Simulation summary

## CrAs₂ (chromium diarsenide) (C2/m), (100) surface, 7.6 Å thick film
PBEsol results
density of states N(E) averaged over approximately E_F ± 0.2 eV: 0.505 states/eV per atom
DOS spin polarization near E_F: -0.41 %
maximum local spin moment: 1.371 μB

## U₂Co₂Al (P4/mbm)
LDA results
density of states N(E) averaged over approximately E_F ± 0.2 eV: 1.676 states/eV per atom

## Ti₂MoCu (110) surface (Fm-3m), 4.3 Å thick film
r²SCAN results
density of states N(E) averaged over approximately E_F ± 0.2 eV: 1.261 states/eV per atom

## MoNiSi (001) surface (Pnma), 10.4 Å thick film
HSE06 results
density of states N(E) averaged over approximately E_F ± 0.2 eV: 0.514 states/eV per atom

## Sc₆C₂Bi₃ (101) surface (I4/mmm), 4.3 Å thick film
HSE06 results
density of states N(E) averaged over approximately E_F ± 0.2 eV: 0.667 states/eV per atom

## TaNb₅Mo₆ (001) surface (Immm), 6.8 Å thick film
HSE06 results
density of states N(E) averaged over approximately E_F ± 0.2 eV: 0.941 states/eV per atom

## BaLa₃ (11-20) surface (R-3m), 11.2 Å thick film
HISS+SOC results
density of states N(E) averaged over approximately E_F ± 0.2 eV: 1.321 states/eV per atom

## Ti₃RhPt₂, thin (110)-oriented layer, ~8 Å slab cut parallel to the {110} planes of the tetragonal parent structure
PBEsol results
density of states N(E) averaged over approximately E_F ± 0.2 eV: 1.359 states/eV per atom

## ordered Hf₀.₅Zr₀.₅As₀.₅P₀.₅ (11-20) surface (P-6m2), 3.7 Å thick film
HSE06 results
density of states N(E) averaged over approximately E_F ± 0.2 eV: 0.359 states/eV per atom

## CoPd2Ni (R3m), (11-20) surface, 5.3 Å film
PBEsol results
density of states N(E) averaged over approximately E_F ± 0.2 eV: 1.424 states/eV per atom
DOS spin polarization near E_F: -75.98 %
maximum local spin moment: 2.101 μB

## B19 WIr (110) surface (Pmma), 10.5 Å thick film
r²SCAN+SOC results
density of states N(E) averaged over approximately E_F ± 0.2 eV: 0.773 states/eV per atom

## LaCoGe₂, thin (001)-oriented layer, around 8 angstroms thick, outermost cobalt swapped out for copper
PBEsol results
density of states N(E) averaged over approximately E_F ± 0.2 eV: 0.589 states/eV per atom

## V5Al (Cmmm)
r²SCAN+D3(BJ)-ATM results
density of states N(E) averaged over approximately E_F ± 0.2 eV: 0.887 states/eV per atom

## Sc₃Ir₂Zn (P4/mmm)
HSE06 results
remark: doubtful
density of states N(E) averaged over approximately E_F ± 0.2 eV: 0.235 states/eV per atom

## ScPd₄As₂ (001) surface (P4₂/mnm), 10.0 Å thick film
PBEsol results
density of states N(E) averaged over approximately E_F ± 0.2 eV: 0.555 states/eV per atom

## Pd₂Au₃CuSn₆ (110) surface (C2/m), 4.1 Å thick film
HSE06 results
density of states N(E) averaged over approximately E_F ± 0.2 eV: 0.429 states/eV per atom